First-principles data

PBE0-D3(BJ) gives the gas-phase reaction BiMe2(hmds) → BiMe2 + hmds (hmds: bis(trimethylsilyl)amido) (remark: not checked against measurements) a bond dissociation energy at 298 K (as an enthalpy) of 244.6 kJ mol⁻¹ and a reaction entropy at 298 K and 1 bar of 217 J/(mol K).

ωB97M(2)//PBE0-D3(BJ) predicts that the gas-phase reaction WF6(NHMe2) → WF6 + HNMe2 (remark: this method missed its lab check) has a bond dissociation energy at 298 K (as an enthalpy) of 68.5 kJ mol⁻¹.

ωB97M(2)//PBE0-D3(BJ) predicts that the gas-phase reaction SiMe3(iPr-amd) → SiMe3 + iPr-amd (iPr-amd: N,N'-diisopropylacetamidinato) (remark: not checked against measurements) has a bond dissociation energy at 298 K (as an enthalpy) of 392.3 kJ mol⁻¹.

ωB97M-V//PBE0-D3(BJ) in PySCF predicts that the gas-phase reaction CuCp(NCMe) → CuCp + MeCN (NCMe: acetonitrile) (remark: this method missed its lab check; unsure, as CCSD(T) disagrees) has a bond dissociation energy at 298 K (as an enthalpy) of 123.6 kJ mol⁻¹.